Compound; Space group; Theory; net spin moment [μB per atom]
B2CoFe3; No. 42; DFT (PBEsol); 1.0